With ωB97M-V//ωB97X-D3(BJ), we obtain for the gas-phase ion-pair dissociation e⁻ + WO(NH2) → W(NH2)⁺ + O⁻ + e⁻ (remark: not checked against measurements) a thermochemical threshold energy at 0 K of 12.69 eV.
With transition-state theory on optB88-vdW//r2SCAN+rVV10, we obtain for the reaction HfCp(NMe2)3 → C11H22HfN3* + H* (by C-H scission; HfCp(NMe2)3 = (cyclopentadienyl)tris(dimethylamido)hafnium) at a full inhibitor layer of butylamine (bound by BuNH2 → C4H10N* + ½ H2; 6.1 per nm²) on bare W(110) (1.48 nm² cell, gas at 10 Pa) (remark: not checked against measurements; from a constrained structure, not a true saddle; the inhibitors move aside, over an unknown barrier; with estimated vibrations) a Arrhenius activation energy of the reaction from the adsorbed state (250 °C) of 8.16 eV, a log10 of the rate constant of the reaction from the adsorbed state in s⁻¹ (250 °C) of -70.4 and a log10 of the reaction probability per collision (250 °C) of -82.9.
With LAK + Boltzmann transport with a constant mean free path, we obtain for Re2SbO6 (C2/c) (structure optimized with r2SCAN, axes chosen so that a > c > b) (remark: the same calculation in r2SCAN missed its lab check; so anisotropic that a polycrystal's value can lie far from the mean; numerically unsure, as it hardly conducts in one direction) an ordinary weak-field Hall coefficient at 295 K (negative if electron-like) (averaged over directions) of -6.70 ×10⁻¹⁰ m³/C.
With B3LYP-D4/C-PCM, we obtain for the first transition state in the aqueous cleavage of the Si-O bond of Si(OH)3-OGa(OH)2(H2O) (a cluster model of a silicate of Ga) by HF (3 further explicit waters, etchant at 1 mol/L, associative path; at this point: Si-F forms) a Si-O distance (bond to the leaving group) of 1.618 Å, a magnitude of the imaginary frequency of 155 cm-1, a Si-F distance (forming bond) of 2.097 Å and an angle between the forming bond and the bond to the leaving group of 88 degrees.
Calculations on an In atom (with a share of the trapped electrons; neighbours O at 2.12, 2.22, 2.27 and 2.28 Å; nearest metal In at 2.82 Å; 4.11 Å from the defect) at interstitial H (charge -1; as a hydroxyl; nearest metals In at 2.3 Å, Ga at 2.5 Å, In at 2.5 Å, Ga at 2.8 Å and Zn at 3.0 Å) in InGaZnO4 (amorphous, quench rate = 3 K/ps) with r2SCAN (remark: not checked against measurements; a learned potential made the glass; metals trap two of the electrons, and in HSE06 such forms are almost never as stable as charge +1; without the cell's charged background, about 0.2 eV higher per unit of positive charge; with the core hole its sign may differ) yield an initial-state In 1s binding-energy shift (relative to its element's mean in the defect-free film) of -0.15 eV and an initial-state In 1s binding-energy shift (relative to the same atom without the defect) of -0.09 eV.
With PBE0-D3(BJ)//ωB97X-D3(BJ), we obtain for the gas-phase dissociative ionization e⁻ + RuMeF → RuF + CH3⁺ + 2 e⁻ (remark: not checked against measurements) a thermochemical threshold energy at 0 K of 12.52 eV.
With RPBE, we obtain for BH3 adsorbed on Ru(0001), with a full layer of H in fcc hollows (coverage 0.99 per nm², intact) (remark: not checked against measurements; a bond of the surface opens) an adsorption energy (against half a free B2H6 molecule) of -0.06 eV.
Calculations on the H_{i}–N_{C} center in 4H-SiC (C(k) site, total magnetization 1 μ_B (q = +1) and 0 μ_B (q = 0)) with HISS (remark: one charge is never the lowest (negative U); such values missed their lab check) yield a vertical emission energy if radiative (electron capture at charge +1) of 1.95 eV and a vertical photoionization energy (hole release from charge +1) of 1.73 eV.
With ωB97M-V/SMD//B3LYP-D4, we obtain for the aqueous cleavage of the Si-O bond of Si(OH)2F-OSiH3 (a cluster model of SiO2) by H2F3⁻ (3 further explicit waters, etchant at 1 mol/L, associative path) (remark: this method missed its lab check) a Gibbs energy of the reactant complex relative to the separated reactants (25 °C) of 16.3 kJ/mol, a Gibbs energy of the first transition state relative to the separated reactants (Si-F forms, 25 °C) of 31.8 kJ/mol, a Gibbs energy of the intermediate relative to the separated reactants (adduct, 25 °C) of 5.2 kJ/mol, a Gibbs energy of the second transition state relative to the separated reactants (Si-O breaks and 2 H transfers, 25 °C) of 28.8 kJ/mol and a Gibbs energy of the product complex relative to the separated reactants (25 °C) of 7.4 kJ/mol.
Calculations on a (0001)-cut slab of B4 (wurtzite, P63mc) AlN with 4 cationic layers and vacuum on both sides (bare, faces named by its polarization as cut) with r2SCAN+rVV10 (remark: not checked against measurements; the film left that phase as it relaxed, and what it became depends on the search) yield a mean bond length of N bound to 3 cations (at the polarization's negative face) of 1.79 Å and a mean Bader charge of N bound to 3 cations (at the polarization's negative face) of -2.40 e.
Calculations on a Zn atom (neighbours O at 1.93, 1.94, 1.95 and 2.09 Å; nearest metal Zn at 2.68 Å; 3.91 Å from the defect) at interstitial H (charge +1; as a hydroxyl; nearest metals Zn at 2.4 Å, Zn at 2.5 Å, Zn at 2.6 Å, Zn at 2.6 Å and Zn at 2.7 Å) in amorphous indium-zinc oxide (1:5 In:Zn) with r2SCAN (remark: not checked against measurements; a learned potential made the glass; includes a lasting rearrangement of the glass; without the cell's charged background, about 0.2 eV higher per unit of positive charge; with the core hole its sign may differ) yield an initial-state Zn 1s binding-energy shift (relative to its element's mean in the defect-free film) of -0.09 eV and an initial-state Zn 1s binding-energy shift (relative to the same atom without the defect) of 0.22 eV.
With RPBE//rev-vdW-DF2, we obtain for BH2N(C(CH3)(NCH3))(CH3)* → Me-amd* + BH2* on the Ni(111) surface (Me-amd: N,N'-dimethylacetamidinate) (remark: not checked against measurements) a reaction energy (each species adsorbed separately) of 0.54 eV.
With r2SCAN+rVV10, we obtain for a free-standing (112) film of 8 cation layers cut from tetragonal (P42/nmc) Hf0.5Zr0.5O2 (indexed on a 3.6 × 3.6 × 5.2 Å cell, Hf and Zr in alternate planes, with 1 × (3 O replaced by 2 N) on each face per 37 Å² cell) (remark: not checked against measurements; it may have no barrier to the lower form; only metastable) a surface stress along the cell's 5.06 Å edge (positive if tensile) of -3.89 N/m, a surface stress perpendicular to the cell's 5.06 Å edge (positive if tensile) of 4.87 N/m and a magnitude of the shear surface stress along the cell's 5.06 Å edge of 0.28 N/m.
With HSE06 (partly with r2SCAN force constants) + T-matrix and Boltzmann transport, we obtain for Pd_{C} in diamond (C) (1 × 10²⁰ cm⁻³ defects in the +1 charge state, 1 unpaired electron each, excluding scattering by free carriers) (remark: the same calculation in r2SCAN missed its lab check on dopants that give free carriers; leaves out scattering by the defect's spin or reorientation; rough, as its spin state depends on the k-points) a lattice thermal conductivity at 200 K of 532 W/(m K), a lattice thermal conductivity at 400 K of 430 W/(m K) and a lattice thermal conductivity at 600 K of 406 W/(m K).
With r2SCAN-D4/SMD//B3LYP-D4, we obtain for Si nitride Si-N scission by HF (Si(NH2)2(OH)-NHSiH3 cluster, aqueous phase) (with 3 extra explicit water molecules and 1 M etchant, via an associative route) (remark: this method missed its lab check; in ωB97M-V/SMD it lies below a neighboring minimum, so is no barrier from that side) a Gibbs energy of the second transition state relative to the separated reactants (H transfer, 25 °C) of -14.6 kJ/mol, a Gibbs energy of the fifth transition state relative to the separated reactants (H transfer, 25 °C) of -36.1 kJ/mol and a Gibbs energy of the seventh transition state relative to the separated reactants (Si-N breaks, 25 °C) of -25.5 kJ/mol.
Calculations on surface decomposition of SiCl2I2* to SiClI2* + Cl* on the Si termination of TiSi2(111) in the C54 phase with optB88-vdW//rev-vdW-DF2 (remark: the same calculation in rev-vdW-DF2 missed its lab check) yield an activation barrier from the adsorbed reactant of 0.71 eV and an energy of the transition state relative to the gas-phase reactant of 0.02 eV.
With rev-vdW-DF2//r2SCAN+rVV10, we obtain for the reaction SiH4(g) + Cl* → H* + SiH3Cl(g) (exchange with a surface group; the two bonds swap partners) at a surface Si atom on Cl-covered Si(001)-2×1, strained by −1.5% in its plane (2.29 nm² cell) (remark: not checked against measurements) an activation barrier (from the adsorbed state) of 1.55 eV, a transition-state energy (relative to the separated reactants) of 1.42 eV and a reverse barrier (from the adsorbed products) of 1.21 eV.
With PBEsol, we obtain for N on O's site next to a vacancy of O in α-quartz SiO2 (P3221) (in the lowest form on its migration path) (remark: a rival form or path lies close; not checked against measurements) a relaxation volume (charge -1, Fermi level at the valence band top) of -2.4 Å³ and a relaxation volume (charge -1, Fermi level at the conduction band bottom) of -15.0 Å³.
With ωB97M-V//ωB97X-D3(BJ), we obtain for gaseous Ru(dmbd)(CO)3 (name: tricarbonyl(2,3-dimethylbutadiene)ruthenium) a Ru 4d share of the extra electron's orbital in the rearranged anion of 38 %, a C 2p share of the extra electron's orbital in the rearranged anion of 30 %, a C 2s share of the extra electron's orbital in the rearranged anion of 12 %, a O 2p share of the extra electron's orbital in the rearranged anion of 9 %, a share of the extra electron's orbital in the rearranged anion that lies outside the free atoms' occupied shells of 8 % and a root-mean-square radius of the extra electron's orbital in the rearranged anion of 2.0 Å.
Calculations on the NH2⁻ + AlCl fragmentation channel in DEA to gaseous AlCl(NH2) with r2SCAN-D4//ωB97X-D3(BJ) (remark: not checked against measurements) yield a thermochemical threshold energy at 0 K of 2.12 eV.
Calculations on zinc and hafnium co-doped AlN, rocksalt phase, at 12.5% and 12.5% of the cation sites, respectively (fully relaxed, single Al36Zn6Hf6N48 SQS) with r2SCAN+rVV10 yield a mean Bader charge of Al of 2.53 e, a mean Bader charge of Hf of 2.41 e, a mean Bader charge of Zn of 1.19 e and a mean Bader charge of N of -2.35 e.
Calculations on F on O's site next to interstitial H in monoclinic ZrO2 (P21/c) (charge +1, spin 1/2, on the O site with 3 Zr at a mean 2.09 Å, about C1 symmetry, nucleus: Zr with 7 O at 2.07 to 2.31 Å, 3.31 Å from the atom with the most spin) with PBEsol on HSE06 geometries (remark: not checked against measurements; this charge is never the stable one) yield a quadrupole coupling eQVzz/h of ⁹¹Zr of -20.5 MHz.
With r2SCAN with HSE06 band edges, we obtain for C_{Ga} in CuAu-I Ga0.5Al0.5As (ordered alloy, chemical potentials referenced to the elemental phases) (remark: not checked against measurements) a formation energy with Fermi level in mid gap of 5.03 eV and a most stable charge with Fermi level in mid gap of 1 e.
With r2SCAN+rVV10//rev-vdW-DF2, we obtain for the surface reaction MoO2(HBr)(NH)(ads) → MoO2(NH)(ads) + HBr(ads) on Mo/N-terminated β-Mo2N(001) (remark: this method puts whole depositions too far uphill) a reaction energy (each species adsorbed separately) of -0.19 eV.
Calculations on a free-standing 1.69 nm diameter [110] nanowire of Ir (Fm-3m) (43 atoms per repeat) with r2SCAN yield a mean change in bond length on relaxing from the ideal cut of -1.0 % and a largest distance between nuclei across the wire of 16.0 Å.
With RPBE//rev-vdW-DF2, we obtain for Al(N(CH3)2)3 adsorbed on Al/Ir-terminated IrAl(110) (remark: the same calculation in rev-vdW-DF2 missed its lab check on binding energies) a harmonic free energy of adsorption at 10 Pa (200 °C) of 0.42 eV, a harmonic free energy of adsorption at 10 Pa (300 °C) of 0.73 eV and a harmonic free energy of adsorption at 10 Pa (400 °C) of 1.03 eV.
With PBEsol, we obtain for a 1T-SnS2-monolayer-supported Mo6 cluster (minimum-energy configuration found, non-reacted with the surface) (remark: the same calculation in r2SCAN+rVV10 missed its lab check; a much lower form may have been missed; a larger cell may hold a lower, longer shape; rests on an intact structure that is metastable against reacting with the surface; the program warned about an electronic state) an energy to detach one atom as an isolated adatom of 1.25 eV.
Calculations on an O atom (of a hydroxyl; neighbours Ga at 1.85 Å (which has 4 O), In at 2.21 Å (6 O); H at 1.000 Å; 1.0 Å from the defect) at interstitial H (charge +1; as a hydroxyl; nearest metals Ga at 2.4 Å, In at 2.6 Å, In at 2.9 Å, Zn at 3.0 Å and Ga at 3.1 Å) in non-crystalline In–Ga–Zn oxide with [In]:[Ga]:[Zn] = 2:3:1 with r2SCAN ΔSCF (remark: a learned potential made the glass; includes a lasting rearrangement of the glass; without the cell's charged background, about 0.2 eV higher per unit of positive charge) yield a core-level O 1s binding-energy shift (relative to its element's mean in the defect-free film) of 1.06 eV.
With harmonic transition-state theory on optB88-vdW//rev-vdW-DF2, we obtain for the surface reaction CoCl2(ads) + SiI3(ads) → CoCl(ads) + SiClI3(ads) on Si-terminated CoSi2(111) (remark: the same calculation in rev-vdW-DF2 missed its lab check on barriers; further bonds break past the saddle) a log10 of the forward rate constant in s⁻¹ (200 °C, per site at unit coverages) of 4.3, a log10 of the forward rate constant in s⁻¹ (300 °C, per site at unit coverages) of 5.8, a log10 of the forward rate constant in s⁻¹ (400 °C, per site at unit coverages) of 6.9 and a log10 of the backward rate constant in s⁻¹ (300 °C, per site at unit coverages) of 12.8.
Calculations on the gas-phase dissociation Mo(MeCp) → Mo + MeCp with ωB97M-V//ωB97X-D3(BJ) (remark: not checked against measurements) yield a bond dissociation energy at 0 K of 2.23 eV.
With B2GP-PLYP-D3(BJ)//ωB97X-D3(BJ), we obtain for gaseous InMe2(OiPr) (name: isopropoxodimethylindium) (remark: not checked against measurements) a vertical ionization energy of 9.02 eV, an adiabatic ionization energy of 8.19 eV, an adiabatic electron affinity of 0.50 eV and an anion vertical detachment energy of 1.36 eV.
With r2SCAN ΔSCF on r2SCAN+rVV10 geometries, we obtain for a surface Al atom (bonded to 4 O, and to F of the adsorbate; 2.4 Å below the adsorbate-free surface's top heavy atom) beside intact adsorbed HF on clean a-Al2O3 slab (coverage = 0.90/nm2) (remark: its lab check passed, but had no case like this; one small patch, and a learned potential made the glass; its calibration, in a metal, may not carry over; at best metastable, as a reacted form is lower) a core-level Al 2p3/2 binding energy (from the vacuum level of the adsorbate-free surface, calibrated to one measured line) of 80.59 eV.